crystal & space group & functional & result & experiment \\
\hline
sodium nickel silicide Na$_4$Ni$_2$Si$_{19}$ & P4$_2$32 & HSE & density 2.77 g cm⁻³; decomposition energy (negative if stable) 213 meV per atom & - \\
cinnabar HgTe & P3$_1$21 & r²SCAN+rVV10 & density 8.79 g cm⁻³; cohesive energy of the solid 1.75 eV per atom & HgTe (F-43m): cohesive energy 295 kJ/mol (heats of formation); HgTe (coloradoite, F-43m): density 8.09 g/cm³ (calculated from X-ray cell) \\
titanium tantalum boride TiTa$_3$B$_8$ & P6/mmm & r²SCAN & density 10.46 g cm⁻³; decomposition energy (negative if stable) 39 meV per atom; cohesive energy of the solid 7.31 eV per atom; DOS at E$_F$ 0.25 per eV per atom & - \\
L12 Fe$_3$Al & - & r²SCAN & density 6.68 g cm⁻³; decomposition energy (negative if stable) 12 meV per atom; cohesive energy of the solid 4.57 eV per atom; DOS at E$_F$ 0.38 per eV per atom & Fe3Al (Fm-3m): density 6.72 g/cm³ \\
Mg3SnBr3 & Pm-3m & GGA-PBEsol & density 3.92 g cm⁻³; decomposition energy (negative if stable) 290 meV per atom; DOS at E$_F$ 0.81 per eV per atom & - \\
wakefieldite (YVO$_4$) & - & r²SCAN & density 4.24 g cm⁻³; decomposition energy (negative if stable) -203 meV per atom; cohesive energy of the solid 6.64 eV per atom & density 4.23 g/cm³ (single crystal, 300 K) \\
scandium gallium sulfide Sc$_4$GaS$_3$ & I4/mmm & r²SCAN & density 3.86 g cm⁻³; decomposition energy (negative if stable) 21 meV per atom; DOS at E$_F$ 0.25 per eV per atom & - \\
Sc2GeTe & R-3m & r²SCAN+rVV10 & density 5.21 g cm⁻³; decomposition energy (negative if stable) 20 meV per atom; cohesive energy of the solid 4.95 eV per atom; DOS at E$_F$ 0.14 per eV per atom & - \\
indium oxide InO & I4/mmm & revTPSS & density 5.91 g cm⁻³ & - \\
rubidium nickel fluoride RbNi$_2$F$_6$ & Fd-3m & r²SCAN & density 4.17 g cm⁻³; decomposition energy (negative if stable) -5 meV per atom; cohesive energy of the solid 4.06 eV per atom; DOS at E$_F$ 0.17 per eV per atom & - \\
ScOF & R-3m & r²SCAN & density 4.09 g cm⁻³; decomposition energy (negative if stable) 75 meV per atom; cohesive energy of the solid 6.58 eV per atom & - \\
weissbergite (TlSbS2) & P-1 & r²SCAN & density 5.79 g cm⁻³; decomposition energy (negative if stable) -28 meV per atom; cohesive energy of the solid 3.05 eV per atom & density 6.1 g/cm³ (weissbergite, X-ray) \\
intermetallic LiSc$_2$Zn$_4$Al & P4/mmm & GGA-PBEsol & density 5.06 g cm⁻³; DOS at E$_F$ 0.32 per eV per atom & - \\
Fe$_3$GaAsTe$_3$ & P-3m1 & r²SCAN & density 6.22 g cm⁻³; decomposition energy (negative if stable) 73 meV per atom; cohesive energy of the solid 3.46 eV per atom; DOS at E$_F$ 0.24 per eV per atom & - \\
LuVNi$_2$SnGe & P-4m2 & HSE & density 8.40 g cm⁻³ & - \\
YSc3V2B12 & P6/mmm & r²SCAN & density 4.43 g cm⁻³; decomposition energy (negative if stable) 37 meV per atom; cohesive energy of the solid 6.34 eV per atom; DOS at E$_F$ 0.25 per eV per atom & - \\